Simulation summary

surface reaction SiCl2N(CH3)2(ad) → N(CH3)2(ad) + SiCl2(ad) on Si-terminated TiSi2(021) (C49 phase, axis order a < c < b) by RPBE//rev-vdW-DF2 (remark: the barrier may be too low, as DFT didn't follow the whole path) -> activation energy from the adsorbed reactant 0.33 eV
scission of SiF2* into SiF* and F* on the (011) face of PtSi terminated by Si (axes b < a < c) by optB88-vdW//rev-vdW-DF2 (remark: the same calculation in rev-vdW-DF2 missed its lab check) -> activation energy from the adsorbed reactant 0.75 eV, apparent activation barrier, referenced to the gas-phase reactant -1.15 eV
the reaction C2H5* → CH3* + CH2* on Mo/N-terminated β-Mo2N(001) by RPBE//rev-vdW-DF2 -> activation energy from the adsorbed reactant 1.26 eV
elementary step *HCO → *CO + *H on the Ni/Si-terminated (010) facet of NiSi in the cell setting with b < a < c by optB88-vdW//rev-vdW-DF2 (remark: the same calculation in rev-vdW-DF2 missed its lab check) -> activation energy from the adsorbed reactant 1.24 eV
adsorbed acetylacetonate decomposing to CH3C(O)CC(CH3)O* + H* on an Al/Rh-terminated RhAl(110) slab, acac: acetylacetonate by optB88-vdW//rev-vdW-DF2 (remark: the same calculation in rev-vdW-DF2 missed its lab check) -> activation energy from the adsorbed reactant 0.45 eV
the reaction MoN(CO)* → Mo(CO)* + N* on Mo(110) by optB88-vdW//rev-vdW-DF2 (remark: the same calculation in rev-vdW-DF2 missed its lab check) -> activation energy from the adsorbed reactant 0.64 eV
CH2CH(CH2)O* → CH2CH(CH)O* + H* on Ir(111) by rev-vdW-DF2 (remark: this method missed its lab check) -> activation energy from the adsorbed reactant 0.83 eV
migration of the cyclo[C(CHCH3)CHCHCHCH] ligand from Rh(cyclo[C(CHCH3)CHCHCHCH])(cod)* onto the Rh(111) surface, leaving Rh(cod)*, cod: 1,5-cyclooctadiene by optB88-vdW//rev-vdW-DF2 (remark: the same calculation in rev-vdW-DF2 missed its lab check) -> activation energy from the adsorbed reactant 0.05 eV
the reaction Ir(Me-amd)(CO)2* → Ir(CH3NC(CH2)NCH3)(CO)2* + H* on Si-terminated IrSi(011) (axes b < a < c), Me-amd: N,N'-dimethylacetamidinate by r2SCAN+rVV10//rev-vdW-DF2 (remark: the same calculation in rev-vdW-DF2 missed its lab check) -> activation energy from the adsorbed reactant 1.14 eV, apparent activation barrier, referenced to the gas-phase reactant -3.01 eV
dissociation of adsorbed cyclo[C(CH2CH3)(SiH3)CHCHCHCH] into adsorbed EtCp and SiH3 on the Si-terminated (111) surface of NiSi2 by rev-vdW-DF2 (remark: this method missed its lab check) -> activation energy from the adsorbed reactant 0.78 eV, apparent activation barrier, referenced to the gas-phase reactant -0.09 eV
reaction Al(C2H5)2(acac)* → Al(C2H5)(acac)* + C2H5* on Al/Ni-terminated NiAl(110), acac: acetylacetonate by r2SCAN+rVV10//rev-vdW-DF2 (remark: the same calculation in rev-vdW-DF2 missed its lab check) -> activation energy from the adsorbed reactant 0.73 eV, apparent activation barrier, referenced to the gas-phase reactant -0.60 eV
the reaction CH3CH(CH2)NCHCNCCH2* → CH3CH(CH2)NCHCNC* + CH2* on Ni-terminated δ-Ni2Si(100) (axes b < a < c) by optB88-vdW//rev-vdW-DF2 (remark: the same calculation in rev-vdW-DF2 missed its lab check) -> activation energy from the adsorbed reactant 1.45 eV
Ni(c-CCHCHCHCH)* → Ni* + c-CCHCHCHCH* on Ni(111) by rev-vdW-DF2 (remark: this method missed its lab check; the saddle has no imaginary mode on a rigid slab) -> activation energy from the adsorbed reactant 0.81 eV
decomposition of chemisorbed or physisorbed CH2CCHCCH to surface-bound CHCCHCCH and H on Al/Co-terminated CoAl(110) by rev-vdW-DF2 (remark: this method missed its lab check) -> activation energy from the adsorbed reactant 0.42 eV, apparent activation barrier, referenced to the gas-phase reactant -4.01 eV
surface reaction TiI3(a) → TiI2(a) + I(a) on the Si termination of TiSi(210) (unit cell axes b < c < a) by RPBE//rev-vdW-DF2 (remark: the top lies below the separated reactants or products) -> activation energy from the adsorbed reactant 0.39 eV
RuCl2(CO)* → RuCl(CO)* + Cl* on Ru(0001) by RPBE//rev-vdW-DF2 (remark: the saddle is mainly another motion than the bond's breaking) -> activation energy from the adsorbed reactant 0.08 eV